Calculated properties

Crystal; Case; Functional; Remark; Shortest lattice parameter of the pseudocubic cell [angstrom]; Intermediate pseudocubic lattice constant [angstrom]; max(apc, bpc, cpc) [angstrom]
vacancy-compensated Sr-doped HfO2 in the antipolar Pbca structure, 3.12% Sr on cation sites, 1.56% V_O on O sites; Hf31SrO63 SQS supercell, one configuration, matched to the polar phase's (001) plane at -3% biaxial strain, own lowest-energy orientation; r2SCAN+rVV10; not checked against measurements; 4.872; 5.086; 5.284
monoclinic Hf0.5Zr0.5O2, space group P21/c, doped with ytterbium (12.5% of cation sites) and containing 3.12% compensating oxygen vacancies; stress-free, Hf14Zr14Yb4O62 SQS supercell, one configuration; PBEsol; not checked against measurements; 5.165; 5.196; 5.318
polar o-ZrO2 with 6.25% of the cations replaced by Ti; Zr30Ti2O64 SQS supercell, one configuration, matched to the polar phase's (001) plane at +3% biaxial strain, own lowest-energy orientation; PBEsol; not checked against measurements; 4.951; 5.181; 5.406
tetragonal HfO2 (P42/nmc) whose cation sites are 6.25% Al and 3.12% Si and whose O sites are 1.56% vacant for charge compensation; stress-free, Hf29Al2SiO63 SQS supercell, one configuration; PBEsol; "not checked against measurements; the tetragonal cell is distorted, and is tetragonal only on average"; 5.023; 5.046; 5.171
antipolar orthorhombic (Pbca) ZrO2 with In on 3.12% of the cation sites and Nb on 3.12% of the cation sites; stress-free, one quasi-random Zr30InNbO64 cell; r2SCAN; not checked against measurements; 5.041; 5.097; 5.266
tetragonal (P42/nmc) Hf0.5Zr0.5O2 with Gd on 18.8% of the cation sites and compensating vacancies on 4.69% of the O sites; stress-free, one quasi-random Hf13Zr13Gd6O61 cell; LDA; "not checked against measurements; the tetragonal cell is distorted, and is tetragonal only on average; nearer to cubic than to tetragonal"; 5.087; 5.095; 5.096
HfO2, polar orthorhombic phase (Pca21); in-plane cell vectors of the polar phase's (001) plane scaled by 0% biaxial strain, own orientation of lowest energy; r2SCAN; not checked against measurements; 5.030; 5.059; 5.247
tetragonal P42/nmc HfO2 with Ti substituting 12.5% of the cations; Hf28Ti4O64 SQS supercell, one configuration, matched to the polar phase's (001) plane at +2% biaxial strain, own lowest-energy orientation; LDA; "not checked against measurements; the tetragonal cell is distorted, and is tetragonal only on average"; 4.950; 5.036; 5.259
vacancy-compensated Cr-doped Hf0.5Zr0.5O2 in the antipolar Pbca structure, 6.25% Cr on cation sites, 1.56% V_O on O sites; stress-free, Hf15Zr15Cr2O63 SQS supercell, one configuration; LDA; not checked against measurements; 4.966; 5.003; 5.162
(Al, Nb):ZrO2, antipolar orthorhombic Pbca, Al/(all cations) = 12.5%, Nb/(all cations) = 12.5%; stress-free, Zr24Al4Nb4O64 SQS supercell, one configuration; PBEsol; not checked against measurements; 4.952; 5.024; 5.185
antipolar Pbca phase of ZrO2 with 6.25% of the cations replaced by Ce, layer by layer, in adjacent cation planes normal to the b axis of the ferroelectric phase; fully relaxed Zr30Ce2O64 supercell; r2SCAN; -; 5.074; 5.122; 5.288
monoclinic (P21/c) HfO2 with La on 6.25% of the cation sites, Gd on 6.25% of the cation sites and compensating vacancies on 3.12% of the O sites; stress-free, one quasi-random Hf28La2Gd2O62 cell; r2SCAN+rVV10; not checked against measurements; 5.133; 5.230; 5.294
monoclinic (P21/c) HfO2 with La on 12.5% of the cation sites and compensating vacancies on 3.12% of the O sites, with the dopants clustered on neighbouring sites; fully relaxed Hf28La4O62 supercell; LDA; not checked against measurements; 5.129; 5.145; 5.289
tetragonal P42/nmc HfO2 with Ti substituting 6.25% of the cations; Hf30Ti2O64 SQS supercell, one configuration, matched to the polar phase's (111) plane at +1% biaxial strain, own lowest-energy orientation; LDA; "not checked against measurements; the tetragonal cell is distorted, and is tetragonal only on average"; 4.982; 5.018; 5.126
tetragonal (P42/nmc) ZrO2 with Y on 12.5% of the cation sites and W on 6.25% of the cation sites; stress-free, one quasi-random Zr26Y4W2O64 cell; PBEsol; "not checked against measurements; the tetragonal cell is distorted, and is tetragonal only on average"; 5.096; 5.121; 5.205
monoclinic ZrO2, space group P21/c, doped with calcium (3.12% of cation sites) and containing 1.56% compensating oxygen vacancies; Zr31CaO63 SQS supercell, one configuration, matched to the polar phase's (001) plane at +3% biaxial strain, own lowest-energy orientation; r2SCAN; not checked against measurements; 5.137; 5.228; 5.447